At the hybrid DFT (HSE06) level, Na2GaAlO4 (Pc) shows a theoretical minimum direct energy gap of 5.42 eV and a theoretical E_gap with SO coupling of 5.26 eV.

According to hybrid DFT (HSE06), LiGdMg6Ga8Al8O32 (P1, No. 1) has a theoretical E_gap of 5.35 eV.

At the DFT (r2SCAN) level, Pb2SnO4 (P42/mbc) shows a shear modulus of 15 GPa and a Young's modulus E of 42 GPa.

According to r²SCANh, delafossite CuFeO2 (R-3m) has a heat of formation of -1.33 eV atom⁻¹. In the lab, it shows a formation enthalpy of -512.9 kJ/mol (298 K).

According to the study of a defect (r²SCAN+rVV10, against HSE06's band edges, with one trapped carrier's self-interaction removed), the K_Ba defect in Ba2SnSe3F2 (Pnma, No. 62) has a defect formation energy E_f (E_F at midgap, most favorable chemical potentials) of 0.22 eV.

At the DFT (r2SCAN) level, CoPSe (Pbca) shows a net magnetization of 0.00 μB per atom.

At the DFT (r2SCAN) level, Re5PtB (Cmcm, No. 63) shows a mean atomic volume of 13.4 Å³/atom.

According to r²SCAN+rVV10, KPt2In2 (I4/mmm) has a shear modulus of 19 GPa and a Young's modulus E of 53 GPa.

At the DFT (PBEsol) level, SrTi2N3 (Immm) shows a net magnetization of 0.00 μB per atom.

According to DFT (r2SCAN), ZrCoNiGaAl4 (I4mm, No. 107) has a bulk modulus B of 129 GPa.

According to r²SCAN+rVV10, Cu2Zn2Ge3I12 (C2/m, No. 12) has a heat of formation of -0.38 eV atom⁻¹.

At the DFT (PBEsol) level, YPd2Si (Pnma, No. 62) shows a density ρ of 8.01 g cm⁻³, an energy relative to the most stable decomposition products of -24 meV per atom and a DOS at E_F of 0.39 per eV per atom.